DFT results

Compound & Symmetry & Theory & Enthalpy of formation [eV/atom] \\
\hline
A15 Nb3Ir & - & rVV10 & -0.42 \\
LaCuOTe & P4/nmm & BLYP & -1.94 \\